Within DFT (r2SCAN), Hf incorporated on the Mo sublattice (next to 8 Mo) in Ta₃Mo₅ [Im3̄m] (1 in every 20 substituted) is found to have a density of states within about 0.4 eV of the Fermi level of 0.640 states/eV per atom.
Fe incorporated on the Co sublattice (next to 9 Co and 3 Ni) in Co₃PdNi [R3m] (doped with 16.7% iron) was studied in DFT-PBEsol, where its density of states within about 0.4 eV of the Fermi level equals 1.115 states/eV per atom, its spin polarisation near the Fermi level equals -57.91 % and its largest spin moment on one atom equals 2.570 μB.
Within BEEF-vdW, Ir incorporated on the Pt sublattice (next to 4 Pt and 8 W) in WPt [Amm2] (1 in every 18 substituted) is found to have a density of states within about 0.4 eV of the Fermi level of 0.611 states/eV per atom.
Sb incorporated on the Os sublattice in cubic BaOsO₃ (1 in every 7 substituted) was studied in DFT (r2SCAN), where its density of states within about 0.4 eV of the Fermi level equals 0.269 states/eV per atom, its spin polarisation near the Fermi level equals -20.62 %, its net spin moment of the cell equals 12.69 μB and its largest spin moment on one atom equals 1.146 μB.
La₆SbAs₂Br₆ [P3̄1m] was studied in rev-vdW-DF2, where its density of states within about 0.4 eV of the Fermi level equals 0.403 states/eV per atom and its energy of mixing from La2SbBr2 and La2AsBr2 in the P-3m1 structure equals 6.496 meV/atom.
Within DFT-PBEsol, Cd substituting for Fe in Sr2FeNbO6 [Fm-3m] (1 in 4) is found to have a density of states within about 0.4 eV of the Fermi level of 0.181 states/eV per atom, a spin polarisation near the Fermi level of 27.82 %, a net spin moment of the cell of 13.78 μB and a largest spin moment on one atom of 3.522 μB.
Within HSEsol, Sr₂Pd₃AgBi₄ [P4̄m2] is found to have a density of states within about 0.4 eV of the Fermi level of 0.378 states/eV per atom.
Within DFT (r2SCAN), a neutral Zr-site vacancy in ZrCo₅ [F4̄3m] (24-atom host supercell) is found to have a density of states within about 0.4 eV of the Fermi level of 1.046 states/eV per atom, a spin polarisation near the Fermi level of -65.85 %, a net spin moment of the cell of 32.48 μB and a largest spin moment on one atom of 2.023 μB.
V₆CrRu [P4/mmm] was studied in OFR2, where its density of states within about 0.4 eV of the Fermi level equals 1.086 states/eV per atom.
A neutral Ti-site vacancy in Zr₂Ti₂Se₅Te₃ [P1] (36-atom host supercell) was studied in DFT (LDA), where its density of states within about 0.4 eV of the Fermi level equals 0.377 states/eV per atom.
Within r2SCAN+SOC, Sr incorporated on the La sublattice (site 1 of 2) in La₆PtSe₅ [C2/m] (1 in every 18 substituted) is found to have a density of states within about 0.4 eV of the Fermi level of 0.594 states/eV per atom.
A neutral In-site vacancy in Ca₃Mg₃In₂ [P6̄2m] (24-atom host supercell) was studied in DFT (r2SCAN), where its density of states within about 0.4 eV of the Fermi level equals 0.661 states/eV per atom.
Within DFT (r2SCAN), Fe7CoB4 [Amm2] is found to have a density of states within about 0.4 eV of the Fermi level of 0.482 states/eV per atom, a spin polarisation near the Fermi level of -47.22 % and a largest spin moment on one atom of 2.662 μB.
Within DFT (r2SCAN), Te substituting for Se (site 2 of 3) in Y6BiSe5 [C2/m] (1 in 15) is found to have a density of states within about 0.4 eV of the Fermi level of 0.438 states/eV per atom.
Within HSEsol, Ti incorporated on the Mo sublattice in Ta₄Mo₂RuCo [R3̄m] (1 in every 8 substituted) is found to have a density of states within about 0.4 eV of the Fermi level of 0.317 states/eV per atom, a spin polarisation near the Fermi level of 10.90 %, a net spin moment of the cell of 8.464 μB and a largest spin moment on one atom of 1.879 μB.
Y₂FeAl₂Ga₄ [I4/mmm] was studied in DFT (LDA), where its density of states within about 0.4 eV of the Fermi level equals 0.499 states/eV per atom, its spin polarisation near the Fermi level equals -30.26 %, its largest spin moment on one atom equals 1.033 μB, its magnetocrystalline anisotropy (positive for an easy axis) equals -0.004 meV/atom, its magnetocrystalline anisotropy per volume (positive for an easy axis) equals -0.036 MJ/m³ and its orbital moment of the most magnetic element equals 0.071 μB.
Within DFT (LDA), LaZr₈ [I4/mmm] is found to have a density of states within about 0.4 eV of the Fermi level of 1.451 states/eV per atom.
Ti incorporated on the Hf sublattice (site 3 of 4) in Hf₇C₂N₅ [I4/mmm] (doped with 14.3% titanium) was studied in DFT-PBEsol, where its density of states within about 0.4 eV of the Fermi level equals 0.269 states/eV per atom.
Within DFT-PBEsol, a neutral Zn-on-Pt antisite in Pt2Cu5Zn [Pbam] (32-atom cell) is found to have a density of states within about 0.4 eV of the Fermi level of 0.250 states/eV per atom.
Nb incorporated on the Y sublattice in α-yttrium dicarbide (1 in every 8 substituted) was studied in HSE12s, where its density of states within about 0.4 eV of the Fermi level equals 0.224 states/eV per atom.
Within DFT (LDA), a neutral Zn-on-Ni antisite defect in ZnNi₂Se₄ [I4₁/amd] (28-atom host supercell) is found to have a density of states within about 0.4 eV of the Fermi level of 0.580 states/eV per atom.
Within DFT-PBEsol, a neutral Ca-site vacancy in BaCaGa₂Si₂ [P6₃/mmc] (36-atom host supercell) is found to have a density of states within about 0.4 eV of the Fermi level of 0.338 states/eV per atom.
Sn₅Ge₅Si₂ [Pm] was studied in mBEEF, where its density of states within about 0.4 eV of the Fermi level equals 0.045 states/eV per atom.
Bi incorporated on the In sublattice in CsCl-type RhIn (1 in every 16 substituted) was studied in HISS, where its density of states within about 0.4 eV of the Fermi level equals 0.473 states/eV per atom.
Within DFT-PBEsol, Sn7Ge6Si3 [P3m1] is found to have a density of states within about 0.4 eV of the Fermi level of 0.173 states/eV per atom.
A neutral P-on-Se antisite in La3PSe2 [Immm] (30-atom cell) was studied in r2SCAN+SOC, where its density of states within about 0.4 eV of the Fermi level equals 0.430 states/eV per atom.
Within DFT (r2SCAN), a neutral Pt interstitial in LaPt₄Ge₁₂ [Im3̄] (34-atom host supercell) is found to have a density of states within about 0.4 eV of the Fermi level of 0.340 states/eV per atom.
Zr₂PdCu₃In₂ [P4̄m2] was studied in hybrid DFT (HSE06), where its density of states within about 0.4 eV of the Fermi level equals 0.214 states/eV per atom.
Zr incorporated on the Hf sublattice in Hf₂V₃Rh [R3̄m] (1 in every 8 substituted) was studied in DFT-PBEsol (remark: doubtful: the average over energy may be far from the value at the Fermi level itself, and can even change the other way), where its density of states within about 0.4 eV of the Fermi level equals 0.924 states/eV per atom.
Within hybrid DFT (HSE06), a neutral Ni-site vacancy (site 1 of 4) in RhNi₄CuAl₆ [Amm2] (24-atom host supercell) is found to have a density of states within about 0.4 eV of the Fermi level of 0.296 states/eV per atom.
Sr3TiAl2O9 [P-3m1] was studied in hybrid DFT (HSE06), where its density of states within about 0.4 eV of the Fermi level equals 0.406 states/eV per atom.
Within DFT (r2SCAN), Ca2Rh3NiGa4 [P-4m2] is found to have a density of states within about 0.4 eV of the Fermi level of 0.376 states/eV per atom.